First-principles data

clean (111) surface of copper, C atom (bonded to 3 H and O; one of 3 alike) of intact adsorbed SiPh(OMe)3, surface coverage 0.67 nm⁻²; PBEsol ΔSCF on r²SCAN+rVV10 geometries (remark: not checked against measurements); core-level C 1s binding-energy shift (relative to C bonded to 3 H and O in gaseous SiPh(OMe)3, after adding the adsorbate-free surface's work function) -0.70 eV
Si-O bond breaking by F⁻ in the water-solvated Si(CH3)F2-OSiH3 cluster model of a low-dielectric-constant organosilicate, explicit solvation by 3 further H2O, 1 mol dm⁻³ etchant, by an associative mechanism; ωB97M-V/SMD//B3LYP-D4 (remark: this method missed its lab check; no saddle was found, so a constrained structure stands in for it); Gibbs free energy of TS2 (Si–O bond cleavage) relative to the separated reactants at 25 °C 75.9 kJ mol⁻¹
amorphous indium gallium zinc oxide with an atomic ratio of In:Ga:Zn = 2:3:1, In atom (bonded to 6 O; 3.77 Å from the defect) at an O vacancy (charge 0; the missing O was bonded to 2 In, 1 Ga and 1 Zn; nearest metals Zn at 1.4 Å, In at 1.8 Å, In at 2.3 Å, Ga at 2.7 Å and Ga at 3.8 Å); HSE06 on r²SCAN geometries (remark: such values missed their lab check, which had only other elements; a learned potential made the glass); indium-115 quadrupolar coupling C_Q 175 MHz
amorphous In-Ga-Zn oxide (In:Ga:Zn = 2:1:3), O atom (neighbours Ga at 1.84 Å (which has 4 O), Zn at 1.90 Å (4 O), Ga at 1.97 Å (5 O)), defect-free, quenched sample 5, 1 eV broadening, energy scale calibrated to ZnO's measured peak; r²SCAN with a full core hole (remark: such values missed their lab check; a learned potential made the glass); onset energy of the oxygen K-edge NEXAFS spectrum at the 0.25 Mb level 532.41 eV; O K-edge XAS intensity-weighted average energy (IWAE, 528–548 eV) 538.92 eV; energy position of peak 1 of 4 in the O K-edge X-ray absorption near-edge structure 534.1 eV; O K-edge photoabsorption peak location (no. 2 of 4) 536.3 eV; O K-edge absorption peak energy (3rd of 4 peaks) 539.7 eV; oxygen K-edge absorption peak energy (4th of 4 peaks) 546.2 eV
HCl-modified (1.4 nm⁻²) reconstructed a-SiO2 surface with OH, recoil ejection of SiCl(OH) from the surface, 17.84 eV recoil of SiCl(OH) as a whole along the outward surface normal, 2 Si-O bonds to the surface, Si 2.65 Å below the highest atom, 1.45 nm² cell, 0 K, single trajectory, departing fragment = kicked atoms plus any ligands still attached, minus any atoms that broke away; r²SCAN molecular dynamics (remark: may be off, as the trajectory didn't conserve energy well; a learned potential made the glass); magnetization inside the outgoing fragment's atomic spheres at 170.2 fs 0.00 Bohr magnetons
amorphous In-Zn oxide (In:Zn = 5:1), nearest metal to an H on metal at an O vacancy holding two H (charge +2); LAK ΔSCF on r²SCAN geometries (remark: not checked against measurements; a learned potential made the glass; without the cell's charged background, about 0.2 eV higher per unit of positive charge; some sites include a lasting rearrangement of the glass); ΔE_B(In 3d) relative to the In average in the defect-free film (mean of 4 sites where the atom is In) 0.39 eV; ΔE_B(In 3d) relative to the In average in the defect-free film (minimum of 4 In sites) 0.10 eV; E_b(In 3d, highest of 4 In sites) − E_b(In 3d, defect-free film mean) 0.63 eV
Si0.5Ge0.5(100)(2×1) with two H per dimer (one on each atom), etch step (*Ge)(*Si)(*SiH)GeF + HF(g) + H2O(g) → (*Ge)(*Si)GeF2 + *SiH2 + H2O(g) (HF breaking the Ge-Si dimer bond, with H2O as the proton's relay), reacting Ge with initial Ge–F 1.77 Å, Ge–Si 2.40 and 2.46 Å and Ge–Ge 2.44 Å, 2.46 Å bond cleaved, 1.22 nm² supercell; transition-state theory on rev-vdW-DF2//r²SCAN+rVV10 (remark: r2SCAN+rVV10 missed its lab check on barriers; one random arrangement of the alloy); log10 of the rate constant in s⁻¹ for reaction from the adsorbed state at 25 °C -10.3; log10 of the rate constant in s⁻¹ for reaction from the adsorbed state at 250 °C -0.7; log10 of the rate constant in s⁻¹ for reaction from the adsorbed state at 600 °C 4.3
hydroxyl-terminated wurtzite ZnO(0001) with bridging OH at a surface density of 5.6 nm⁻², surface Zn atom (bonded to 3 O, and to O of the adsorbate; 1.4 Å below the adsorbate-free surface's top heavy atom) beside the adsorbed product of the step O-SnMe(NMe2)2* + H2O → O-SnMe(NMe2)(OH)* + HNMe2 (earlier: SnMe(NMe2)3 binds at O-H and loses NMe2 as HNMe2), surface coverage 0.92 nm⁻²; HSE06 ΔSCF on r²SCAN+rVV10 geometries (remark: its lab check passed, but had no case like this; the slab has an unscreened polarization field; the slab's own field lowers the top's lines by roughly 0.2 eV against the substrate's; its calibration, in a metal, may not carry over; the product may have lower forms); Zn 2p3/2 binding energy (referenced to the vacuum level of the adsorbate-free surface, calibrated to one measured line) 1024.19 eV
wurtzite aluminum nitride, complex formed by a vacant N site and Si incorporated on the Al sublattice (VN–SiAl), total magnetic moment 0 μB for q = +2 and 1 μB for q = +1; DD-r²SCAN (remark: the pair isn't bound at some charges); double donor level (+1/+2) above E_v 3.63 eV; double donor level (+1/+2) below E_c 3.02 eV
interstitial B beneath the Si-terminated (011) surface of MnP-type RhSi, axes b < a < c, 1.3 B atoms/nm², most stable site 2.15 to 4.3 Å deep; rev-vdW-DF2; B vibrational frequency (lowest of three modes, frozen lattice) 328 1/cm; vibrational wavenumber of B in the frozen host (intermediate mode of three) 499 1/cm; B local vibrational mode (LVM) frequency, highest of three, host frozen 530 1/cm
VN(001)/P4mm-KNbO3(001)/VN(001) capacitor under short-circuit boundary conditions, 16 cation planes thick, ending in NbO2 below and KO above, rock-salt VN strained to fit the film, started as one domain, polarized away from the top interface; r²SCAN+rVV10 (remark: not checked against measurements); mid-film strain along the film normal, referenced to bulk with identical in-plane lattice constants 0.0 %; mean out-of-plane polar cation–anion off-centring in the bulk material 0.14 Å
rhombohedral YOF (R-3m), Bi on Y's site; HSE (remark: a further charge may be stable); lowest stable charge state 0.00 e
pre-reactive complex for the protonolysis reaction Ta(CH3)3Cl2 + N2H4 → Ta(NH2NH)(CH3)3Cl + HCl in the gas phase, spin-zero state; PW6B95-D3(BJ)//ωB97X-D3(BJ) (remark: not checked against measurements); relative enthalpy at 298 K (vs. separated reactants) -58.7 kJ mol⁻¹
Mo (molybdenum) (#229), ordered alloy with Hf on 1 of 16 Mo sites, neutral Mo15Hf supercell, space group Pm-3m; RPBE; mean a-axis lattice parameter in terms of the host cell 3.194 Å
gaseous Zr(OiPr)3, name: triisopropoxozirconium; G0W0@ωB97X-D3(BJ)//ωB97X-D3(BJ) (remark: not checked against measurements); E_B of occupied level 13 (numbered from the HOMO, degenerate levels grouped) 22.4 eV; E_B of occupied level 14 (numbered from the HOMO, degenerate levels grouped) 24.1 eV; E_B of occupied level 15 (numbered from the HOMO, degenerate levels grouped) 29.6 eV; E_B of occupied level 16 (numbered from the HOMO, degenerate levels grouped) 35.4 eV; E_B of occupied level 17 (numbered from the HOMO, degenerate levels grouped) 36.5 eV
indium in place of an ruthenium atom in amorphous Ru37Ta37N26, averaged over sites; PBEsol on r²SCAN geometries (remark: not checked against measurements; a learned potential made the glass; only 2 sites gave a value); ΔE_sub, reference: bulk In, bulk Ru 0.70 eV
PtAl2 (Fm-3m), Ir migration by the vacancy mechanism, on Al's site, paired with a vacancy of Al, rich limits set by the pure elements or spontaneous vacancies, ignoring other compounds; r²SCAN (remark: this method missed its lab check; diffusion in real samples may be far faster); Pt-rich activation energy for diffusion via equilibrium vacancies 2.35 eV; Al-rich activation energy for diffusion via equilibrium vacancies 3.80 eV
Ge (germanium) (#227), W on Ge's site at the 30° Shockley partial, Burgers vector 1/6⟨112⟩, line along ⟨110⟩, glide plane (111), core structure: glide set, with its core atoms paired along the line, one defect per 16.1 Å of line; HSE06 on r²SCAN geometries (remark: not checked against measurements; an electronic state is unsure); stable q (core site, E_F − E_V = E_g/2) 0.00 e; stable q (bulk site, E_F − E_V = E_g/2) 0.00 e; ε(0/-1) − E_VBM,bulk at the core 0.43 eV; bulk defect level (0/-1) above E_v 0.74 eV
pair of neutral Ta and Pb atoms in vacuum, classical trajectories on the repulsive branch of the lowest potential curve found, Pb impinging on stationary Ta, laboratory impact energy; scalar-relativistic r²SCAN (remark: not checked against measurements); nuclear stopping cross section at 215 eV 635 eV Å²; nuclear stopping cross section at 644 eV 1250 eV Å²; nuclear stopping cross section at 2145 eV 2440 eV Å²; nuclear stopping cross section at 6435 eV 4260 eV Å²
Pd substituting for one Si atom at a depth of 2.1 Å in Sc-terminated ScSi(010), lattice parameters c < a < b; r²SCAN+rVV10 on rescaled rev-vdW-DF2 geometries (remark: the same calculation in rev-vdW-DF2 missed its lab check on pure metals; reference state: run without spin, though it may be magnetic); solute segregation energy (zero at the corresponding site 5.4 Å deep, negative where this site is more stable) -0.17 eV
interstitial H near the interface of amorphous Al2O3 on SnO(001), within amorphous Al2O3, 0.4 Å off interface 1, attached to 1 O in charge state q = +1, to 1 Sn in charge state q = -1; HISS (remark: one site in one model; one charge is only metastable; its depth differs with its charge; the same calculation in HSE06 missed its lab check); defect transition level (+1/-1) above E_V of SnO 0.79 eV
3C-silicon carbide (#216), complex formed by P incorporated on the Si sublattice and B incorporated on the C sublattice (PSi–BC), 3C, q = +1, S = 1/2, approx. Cs point group; DD-PBE0 on HSE06 geometries (remark: probably depends on the cell's size); total spin population on the B atoms 0.29 electrons; total spin population on the C atoms 0.53 electrons; total spin population on the P atoms 0.01 electrons; total spin population on the Si atoms 0.18 electrons
ordered AlSb0.125As0.875 (#216), Gd incorporated on the Al sublattice (GdAl), ordered alloy, 16e site, CN = 4 (As), mean bond 2.48 Å, μ_i set to the pure elemental phases; r²SCAN with HSE06 band edges (remark: the guest's 4f shell is frozen; not checked against measurements); formation energy with the Fermi level at midgap -0.49 eV; favored charge state for the Fermi level at the gap center 0.00 e
inward diffusion of O at the TiN(100) surface, 1.4 O/nm², most stable surface site → most stable subsurface site within the top 2.15 Å; BEEF-vdW on rescaled rev-vdW-DF2 geometries (remark: not checked against measurements); overall ΔE‡ (no ZPE correction) 3.34 eV
wurtzite AlN doped with O (6.25% of anion sites), charge-compensated by cation vacancies (2.08% of cation sites), (0001) film at +2% biaxial strain, Al47N45O3 cell, uniform polarization reversal through the layered hexagonal structure; LDA (remark: not checked against measurements); barrier height for polarization switching 228.4 meV per formula unit; energy difference between the reversed and initial states at fixed dopant positions 0.0 meV per formula unit
a shorted capacitor of wurtzite Al0.67Sc0.33N (0001) between Ti-ended TiN(111) electrodes, 8 cation planes thick, ordered alloy with zigzag chains of the rarer cation, rock-salt TiN strained to fit the film, single domain, with 1/3 O added for each outermost cation at its top interface, polarized toward the top interface, at the interface that the polarization points toward; r²SCAN+rVV10 (remark: not checked against measurements; the electrode is strained by up to 5.6%); surface density of contacts between the film's Al and the electrode's Ti 10.9 per nm²; min. contact length (film Al to electrode Ti) 3.22 Å; mean contact distance d(Al_film–Ti_electrode) 3.22 Å
hafnon (hafnium silicate), Mn incorporated on the Hf sublattice (MnHf), total magnetic moment 3 μB for q = 0 and 4 μB for q = -1; HISS; offset ΔQ of the potential energy curve minima for charge states 0 and -1 2.67 amu^½ Å; max. atomic displacement, 0/-1 0.24 Å
AlSc (#221), B trapped at a vacancy of Al; r²SCAN (remark: not checked against measurements); log10 of the vacancy concentration per host atom required to trap 50% of the B at 100 °C -10.3; log10 of the vacancy concentration per host atom required to trap 50% of the B at 400 °C -6.1; log10 of the vacancy concentration per host atom required to trap 50% of the B at 800 °C -4.2
h-boron nitride, N on the B site (NB), at the measured lattice, charge +2, D3h symmetry, atom: the defect's N, with 3 N as neighbours; HSE; ω_E (stiffest axis, all other atoms clamped) 1137 1/cm
gas-phase ligand exchange Ru(CH3)Cp(CO)2 + SiH3N(CH3)2 → Ru(N(CH3)2)Cp(CO)2 + SiH3CH3; ωB97X-D3(BJ); newly formed Ru–N bond distance in product 1 2.07 Å; Mayer bond index for the Ru-N bond formed in the first product 0.82; Hirshfeld partial charge on the Ru atom of the first product 0.38 e; Si–C internuclear separation for the new bond in the second-listed product 1.87 Å; Mayer bond order of the new Si-C bond in the second product 1.10; Hirshfeld charge of the silicon atom in the second product 0.31 e
an extra Co atom in amorphous Na2Si2O5, charge +3, Fermi level at mid-gap, mean over cells' lowest sites; PBEsol on r²SCAN geometries (remark: not checked against measurements; a learned potential made the glass); E_sol (ref. bulk Co) 4.55 eV; formation energy with μ_Co set to the energy of an isolated Co atom -1.27 eV
ordered Hf0.5Zr0.5O2 (#7), Y incorporated on the Hf sublattice (YHf), polar orthorhombic phase, Hf and Zr in alternate (001) planes, charge 0, spin 1/2, about C1 symmetry, nucleus: Hf with 7 O at 2.09 to 2.21 Å, 2.13 Å from the atom with the most spin; r²SCAN on HSE06 geometries (remark: a lower, rearranged state exists; the defect's images may have set the spin's place); spin density integrated over the atom's Voronoi cell -0.010 electrons